Simulation summary

* LaCdB5O10 (P21/c): r2SCAN La 5d orbital occupancy per atom 1.1, lanthanum 5d band centre (filled states only, valence band top at zero) -2.86 eV, La 4f orbital occupancy per atom 0.2, lanthanum 4f band centre (filled states only, valence band top at zero) -1.92 eV, Cd 4d orbital occupancy per atom 9.9, cadmium 4d band centre (filled states only, valence band top at zero) -5.95 eV
* Ta3Ca2Ba5O15 (No. 87): r2SCAN Ba 5p orbital occupancy per atom 5.9, mean energy of the filled barium 5p states measured from the Fermi level -10.60 eV, Ta 5d orbital occupancy per atom 2.4, mean energy of the filled tantalum 5d states measured from the Fermi level -3.12 eV, O 2p orbital occupancy per atom 5.1, mean energy of the filled oxygen 2p states measured from the Fermi level -1.71 eV
* FeRh4Zn2Si (P4/mmm): r2SCAN Si 3p orbital occupancy per atom 2.9, mean energy of the filled silicon 3p states measured from the Fermi level -4.89 eV
* Co4TbB (No. 191): r2SCAN Tb 5d orbital occupancy per atom 2.4, mean energy of the filled terbium 5d states measured from the Fermi level -2.89 eV, Co 3d orbital occupancy per atom 7.8, mean energy of the filled cobalt 3d states measured from the Fermi level -2.47 eV, B 2p orbital occupancy per atom 2.7, mean energy of the filled boron 2p states measured from the Fermi level -4.19 eV
* C5H5NO4S (P212121): r2SCAN+rVV10 N 2p orbital occupancy per atom 3.6, nitrogen 2p band centre (filled states only, valence band top at zero) -6.16 eV, S 3p orbital occupancy per atom 1.5, sulfur 3p band centre (filled states only, valence band top at zero) -6.24 eV
* Au3Ag2Sb (No. 65): r2SCAN Sb 5p orbital occupancy per atom 3.6, mean energy of the filled antimony 5p states measured from the Fermi level -3.94 eV
* Ba2Au4Ge3Si (P-4m2): r2SCAN Ge 4p orbital occupancy per atom 3.2, mean energy of the filled germanium 4p states measured from the Fermi level -2.98 eV, Si 3p orbital occupancy per atom 3.1, mean energy of the filled silicon 3p states measured from the Fermi level -3.14 eV
* C12H9MnO3S (No. 11): r2SCAN+rVV10 O 2p orbital occupancy per atom 4.4, oxygen 2p band centre (filled states only, valence band top at zero) -6.72 eV, S 3p orbital occupancy per atom 3.7, sulfur 3p band centre (filled states only, valence band top at zero) -4.32 eV
* PtCaSr2Ba (No. 123): r2SCAN Ba 5p orbital occupancy per atom 6.0, mean energy of the filled barium 5p states measured from the Fermi level -14.04 eV, Pt 5d orbital occupancy per atom 9.6, mean energy of the filled platinum 5d states measured from the Fermi level -2.94 eV
* IrSr2N2 (No. 139): r2SCAN Ir 5d orbital occupancy per atom 7.4, mean energy of the filled iridium 5d states measured from the Fermi level -3.45 eV, N 2p orbital occupancy per atom 4.4, mean energy of the filled nitrogen 2p states measured from the Fermi level -3.71 eV
* PtMg2Ca8 (No. 12): r2SCAN Pt 5d orbital occupancy per atom 9.5, mean energy of the filled platinum 5d states measured from the Fermi level -3.07 eV
* CoFr2F6 (No. 225): r2SCAN+U Co 3d orbital occupancy per atom 6.7, cobalt 3d band centre (filled states only, valence band top at zero) -3.44 eV, F 2p orbital occupancy per atom 5.6, fluorine 2p band centre (filled states only, valence band top at zero) -2.01 eV
* HgAg2HF6 (No. 7): r2SCAN Ag 4d orbital occupancy per atom 9.6, silver 4d band centre (filled states only, valence band top at zero) -1.80 eV, Hg 5d orbital occupancy per atom 9.9, mercury 5d band centre (filled states only, valence band top at zero) -5.39 eV, H 1s orbital occupancy per atom 0.3, hydrogen 1s band centre (filled states only, valence band top at zero) -8.03 eV
* InCuHo (No. 189): r2SCAN In 5p orbital occupancy per atom 2.5, mean energy of the filled indium 5p states measured from the Fermi level -2.54 eV
* Y8Sn3SbTe4 (R-3m): r2SCAN+rVV10 Sb 5s orbital occupancy per atom 1.5, mean energy of the filled antimony 5s states measured from the Fermi level -9.73 eV, Sb 5p orbital occupancy per atom 3.9, mean energy of the filled antimony 5p states measured from the Fermi level -2.76 eV, Te 5s orbital occupancy per atom 1.7, mean energy of the filled tellurium 5s states measured from the Fermi level -12.33 eV
* IrBaAs (No. 198): r2SCAN+rVV10 Ba 5p orbital occupancy per atom 6.0, mean energy of the filled barium 5p states measured from the Fermi level -13.45 eV, Ir 5d orbital occupancy per atom 8.4, mean energy of the filled iridium 5d states measured from the Fermi level -2.38 eV, As 4s orbital occupancy per atom 1.7, mean energy of the filled arsenic 4s states measured from the Fermi level -11.48 eV
* CeLi2Cs2O4 (No. 12): r2SCAN O 2p orbital occupancy per atom 5.0, oxygen 2p band centre (filled states only, valence band top at zero) -1.09 eV
* EuLi2GeSe2S2 (No. 5): r2SCAN Se 4p orbital occupancy per atom 4.7, selenium 4p band centre (filled states only, valence band top at zero) -3.59 eV, S 3p orbital occupancy per atom 4.8, sulfur 3p band centre (filled states only, valence band top at zero) -3.95 eV
* VNiAs2 (Pnma): r2SCAN As 4p orbital occupancy per atom 3.6, mean energy of the filled arsenic 4p states measured from the Fermi level -4.54 eV
* YCuGa3 (I4mm): r2SCAN Y 4d orbital occupancy per atom 2.1, mean energy of the filled yttrium 4d states measured from the Fermi level -2.52 eV, Cu 3d orbital occupancy per atom 9.7, mean energy of the filled copper 3d states measured from the Fermi level -3.80 eV, Ga 4s orbital occupancy per atom 1.1, mean energy of the filled gallium 4s states measured from the Fermi level -6.85 eV
* Ti4Pd2N (Fd-3m): r2SCAN Ti 3d orbital occupancy per atom 2.8, mean energy of the filled titanium 3d states measured from the Fermi level -2.05 eV, Pd 4d orbital occupancy per atom 9.1, mean energy of the filled palladium 4d states measured from the Fermi level -4.17 eV, N 2p orbital occupancy per atom 4.2, mean energy of the filled nitrogen 2p states measured from the Fermi level -4.86 eV
* In2Cu4Ti3 (No. 164): r2SCAN Ti 3d orbital occupancy per atom 3.0, mean energy of the filled titanium 3d states measured from the Fermi level -1.83 eV, Cu 3d orbital occupancy per atom 9.7, mean energy of the filled copper 3d states measured from the Fermi level -3.62 eV, In 5s orbital occupancy per atom 1.2, mean energy of the filled indium 5s states measured from the Fermi level -6.80 eV
* Bi4Ni4Ti3 (No. 121): r2SCAN Bi 6p orbital occupancy per atom 3.7, bismuth 6p band centre (filled states only, valence band top at zero) -3.13 eV
* C17H11NO (Pc): r2SCAN+rVV10 N 2p orbital occupancy per atom 3.5, nitrogen 2p band centre (filled states only, valence band top at zero) -3.84 eV